Compound	Symmetry	Case	Theory	Result
cubic CuSn2	Fm-3m, #225	keeping the IrSn2 lattice	DFT-r2SCAN	mean distance to the nearest neighbour 2.756 Å; mean distance from the Cu site to its 8 nearest neighbours 2.756 Å
orthorhombic MoAs	Cmcm, #63	keeping the NbAs lattice	DFT-r2SCAN	mean distance to the nearest neighbour 2.596 Å; mean distance from the Mo site to its first shell of neighbours 2.678 Å
Zr2SnS6	P-3m1	-3.6% biaxial strain in the (0001) plane, other dimensions held	HSE06+D3	mean distance to the nearest neighbour 2.526 Å; shortest distance from S to its first shell of neighbours 2.523 Å; longest distance from S to its first shell of neighbours 2.527 Å
trigonal AgInTe2	P3m1, #156	biaxially strained by +1.6% in the (0001) plane, cell otherwise fixed	DFT-PBEsol	mean distance to the nearest neighbour 2.770 Å; shortest distance from Te to its first shell of neighbours 2.728 Å; longest distance from Te to its first shell of neighbours 2.938 Å
triclinic NaInAs	P1, #1	keeping the NaInSb lattice	DFT-PBEsol	mean distance to the nearest neighbour 2.894 Å; mean distance from the As site to its first shell of neighbours 3.131 Å
orthorhombic Ba2TiOS3	Immm, #71	keeping the Ba2HfOS3 lattice	DFT-r2SCAN	mean distance to the nearest neighbour 2.553 Å; mean distance from the Ti site to its 2 nearest neighbours 2.064 Å
tetragonal Cd3Dy	I4/mmm, #139	+2.4% uniaxial deformation along [110], cell otherwise fixed	DFT-PBEsol	mean distance to the nearest neighbour 3.089 Å; shortest distance from Dy to its first shell of neighbours 3.089 Å; longest distance from Dy to its first shell of neighbours 3.089 Å
ZrTi2NiSi4	Pm	-3.6% biaxial strain in the (001) plane, other dimensions held	DFT-PBEsol	mean distance to the nearest neighbour 2.347 Å; shortest distance from Si to its first shell of neighbours 2.176 Å; longest distance from Si to its first shell of neighbours 2.682 Å
PbO2	I41/amd	+3% biaxial strain in the (100) plane, other dimensions held	DFT-r2SCAN	mean distance to the nearest neighbour 2.186 Å; shortest distance from O to its first shell of neighbours 2.181 Å; longest distance from O to its first shell of neighbours 2.244 Å
GaAlN2	Cm	+1.5% biaxial strain in the (100) plane, other dimensions held	DFT-r2SCAN	mean distance to the nearest neighbour 1.923 Å; shortest distance from Al to its first shell of neighbours 1.903 Å; longest distance from Al to its first shell of neighbours 1.922 Å
tetragonal Hf3MnPd12	P4/mmm, #123	shear strain of +1.5% between the [001] and [110] directions	DFT-r2SCAN	mean distance to the nearest neighbour 2.764 Å; shortest distance from Hf to its first shell of neighbours 2.730 Å; longest distance from Hf to its first shell of neighbours 2.885 Å
Zr4TaN4	I4/m	+3% biaxial strain in the (001) plane, other dimensions held	DFT-r2SCAN	mean distance to the nearest neighbour 2.272 Å; shortest distance from Ta to its first shell of neighbours 2.268 Å; longest distance from Ta to its first shell of neighbours 2.268 Å
monoclinic Hf2Fe7	C2/m, #12	shear strain of +2.25% between the [100] and [010] directions	DFT-r2SCAN	mean distance to the nearest neighbour 2.513 Å; shortest distance from Fe to its first shell of neighbours 2.393 Å; longest distance from Fe to its first shell of neighbours 2.872 Å
monoclinic Ni2Se3	P2_1/m, #11	keeping the Ti2Se3 lattice	DFT-r2SCAN	mean distance to the nearest neighbour 2.422 Å; mean distance from the Ni site to its 6 nearest neighbours 2.504 Å
rhombohedral Mg2YSbO6	R3, #146	keeping the Mg2YBiO6 lattice	DFT-HSE06	mean distance to the nearest neighbour 2.043 Å; mean distance from the Sb site to its 6 nearest neighbours 2.012 Å
tetragonal FeNiCu2	I-4m2, #119	keeping the FePtCu2 lattice	DFT-PBEsol	mean distance to the nearest neighbour 2.596 Å; mean distance from the Ni site to its 12 nearest neighbours 2.601 Å
tetragonal LuCu2O4	I4_1/a, #88	+2% uniaxial deformation along [001], cell otherwise fixed	DFT-r2SCAN	mean distance to the nearest neighbour 1.943 Å; shortest distance from O to its first shell of neighbours 1.880 Å; longest distance from O to its first shell of neighbours 1.919 Å
cubic TiAg	Pm-3m, #221	keeping the TiRu lattice	DFT-PBEsol	mean distance to the nearest neighbour 2.638 Å; mean distance from the Ag site to its 8 nearest neighbours 2.638 Å
monoclinic Cs2SrSnGeTe4	Cm, #8	keeping the Cs2SrSnGeSe4 lattice	DFT-r2SCAN	mean distance to the nearest neighbour 2.996 Å; mean distance from the Te site to its first shell of neighbours 2.879 Å
rhombohedral Ca2LaAg2Ga7	R-3m, #166	keeping the Ca2LaAg2Al7 lattice	DFT-r2SCAN	mean distance to the nearest neighbour 2.852 Å; mean distance from the Ga site to its first shell of neighbours 2.799 Å
ramsdellite-type TiO2	-	+2.4% uniaxial deformation along [001], cell otherwise fixed	DFT-HSE06	mean distance to the nearest neighbour 1.891 Å; shortest distance from Ti to its first shell of neighbours 1.889 Å; longest distance from Ti to its first shell of neighbours 2.074 Å
tetragonal Ta5Nb2	I4/mmm, #139	biaxially strained by -4.5% in the (001) plane, cell otherwise fixed	DFT-r2SCAN	mean distance to the nearest neighbour 2.772 Å; shortest distance from Ta to its first shell of neighbours 2.774 Å; longest distance from Ta to its first shell of neighbours 2.787 Å
Mg3P2	C2/m	-2.4% biaxial strain in the (001) plane, other dimensions held	DFT-HSE06	mean distance to the nearest neighbour 2.494 Å; shortest distance from Mg to its first shell of neighbours 2.415 Å; longest distance from Mg to its first shell of neighbours 2.995 Å
CdBr2	-	sheet, εyy = +2%, other strain components zero, y in-plane and ⊥ shortest lattice vector	DFT-r2SCAN	mean distance to the nearest neighbour 2.796 Å; height between the outermost atoms 3.098 Å; shortest distance from Cd to its first shell of neighbours 2.796 Å; longest distance from Cd to its first shell of neighbours 2.825 Å